compound & case & method & remark & result \\
\hline
yttrium atom replacing molybdenum next to a missing tellurium atom in a free-standing 2H-MoTe2 monolayer & - & r2SCAN+rVV10 + SOC & such values missed their lab check & transition level above valence band (+1/0) -0.26 eV; transition level below conduction band (+1/0) 1.30 eV; transition level relative to the vacuum level (+1/0) -5.21 eV; transition level above valence band (0/-1) 0.43 eV; transition level below conduction band (0/-1) 0.61 eV; transition level relative to the vacuum level (0/-1) -4.52 eV \\
β-phase Si3N4(0001) at coverages of 6.0 NH2 nm⁻² and 6.0 NH nm⁻² & reaction N-H* + Si2H6 → N-SiH2(SiH3)* + H2 (first ligand exchange), simulation cell of area 1.50 nm² & HSE06-D3(BJ)//r2SCAN+rVV10 with a CCSD(T) cluster correction & not checked against measurements & adsorption energy before reaction (negative if bound) -0.42 eV; reaction energy (from the separated reactants to the separated products) -0.77 eV; reaction energy (from the separated reactants to the adsorbed products, before desorption) -0.83 eV; desorption energy of the gaseous product 0.06 eV \\